* 180°-twisted HfSe2 bilayer with AbC AcB stacking, under a vertical pressure of 1 GPa, sites lettered from the bottom, anions in capitals: DFT-LDA (remark: not checked against measurements) vacuum-aligned VBM (upper-side vacuum) -5.447 eV, CBM energy referenced to the top-surface vacuum level -5.273 eV
* WSe2/Ga2Se3 heterobilayer with polar α-In2Se3-type Ga2Se3, 2×2 on √3×√3 cells, rotated by 30°, the polar layer strained to fit, the polar layer's dipole towards WSe2, which lies on its fourfold side: r²SCAN+rVV10 (remark: not checked against measurements) valence band maximum relative to the vacuum above (at 0.50 of the way from Γ to K in the supercell's folded zone) -5.226 eV, fraction of the VBM probability density in layer 1 from the bottom 100 %, fraction of the VBM probability density in layer 2 from the bottom 0.00 %, EC(supercell Γ) − E_vac(top) -3.771 eV, wavefunction weight on layer 1 from the bottom at the conduction band edge Ec 96 %, wavefunction weight on layer 2 from the bottom at the conduction band edge Ec 4 %